Formula  Symmetry  Case  Functional  Result  measured
Pb<sub>6</sub>Si<sub>3</sub>C  I-4m2  -  DFT-r2SCAN  density ρ 7.871 g/cc; mean distance to the closest neighbouring atom 2.572 Å; a 3.610 Å; lattice constant c 43.36 Å; avg. NN distance at the Pb site (4 neighbors) 3.116 Å  -
Ga4PBi3  P-43m  -  DFT-r2SCAN  density ρ 6.788 g/cc; mean distance to the closest neighbouring atom 2.556 Å; a 6.120 Å; avg. NN distance at the P site (4 neighbors) 2.457 Å  -
Y3Ga7  Cmmm  -  DFT-r2SCAN  density ρ 6.221 g/cc; mean distance to the closest neighbouring atom 2.930 Å; a 4.253 Å; length of lattice vector b 21.98 Å; lattice constant c 4.311 Å; mean radius of the first coordination shell around the gallium site 2.990 Å  -
Y<sub>2</sub>C<sub>3</sub>  I-43d  uniaxial [110] strain of -2%  DFT-r2SCAN  density ρ 5.090 g/cc; mean distance to the closest neighbouring atom 1.787 Å; longest center-to-vertex distance in the Y coordination polyhedron 3.089 Å; average lateral strain 0.829 %  Y2C3 (Pu2C3 type, I-43d): density = 5.09 g/cm³ (X-ray density; prepared at 70 kbar, 1300 C, X-ray diffraction)
InAl3P2As2  Cmm2  -  DFT-HSE06  density ρ 3.707 g/cc; mean distance to the closest neighbouring atom 2.427 Å; a 8.011 Å; length of lattice vector b 8.033 Å; lattice constant c 5.675 Å; avg. NN distance at the In site (4 neighbors) 2.561 Å  -
PdCu2In2  R-3m  -  DFT-r2SCAN  density ρ 9.514 g/cc; mean distance to the closest neighbouring atom 2.669 Å; a 4.416 Å; lattice constant c 14.36 Å; avg. NN distance at the In site (14 neighbors) 2.949 Å  -
ZrNi2Cu  I4/mmm  -  DFT-r2SCAN  density ρ 8.501 g/cc; mean distance to the closest neighbouring atom 2.640 Å; a 3.817 Å; lattice constant c 7.298 Å; avg. NN distance at the Ni site (12 neighbors) 2.660 Å  -
Hf<sub>4</sub>Fe<sub>3</sub>Co  P4/mmm  -  DFT-PBEsol  density ρ 13.08 g/cc; mean distance to the closest neighbouring atom 2.681 Å; a 3.103 Å; lattice constant c 12.40 Å; avg. NN distance at the Co site (14 neighbors) 2.864 Å  -
La₂NTeF  C2/m  -  DFT-r2SCAN  density ρ 6.195 g/cc; mean distance to the closest neighbouring atom 2.577 Å; a 13.46 Å; length of lattice vector b 4.132 Å; lattice constant c 9.976 Å; β angle of the conventional unit cell 122.1 degrees  -
CaTaN<sub>2</sub>  I4<sub>1</sub>/amd  -  DFT-r2SCAN  density ρ 8.686 g/cc; mean distance to the closest neighbouring atom 2.161 Å; a 4.555 Å; lattice constant c 9.180 Å; avg. NN distance at the Ta site (6 neighbors) 2.229 Å  -
K<sub>4</sub>ThS<sub>4</sub>  C2/m  -  DFT-HSE06  density ρ 2.853 g/cc; mean distance to the closest neighbouring atom 2.927 Å; a 15.07 Å; length of lattice vector b 4.352 Å; lattice constant c 10.75 Å; β angle of the conventional unit cell 121.4 degrees  -
Hf<sub>3</sub>ScGe<sub>4</sub>Sb<sub>4</sub>  Pmm2  -  DFT-r2SCAN  density ρ 9.018 g/cc; mean distance to the closest neighbouring atom 2.830 Å  -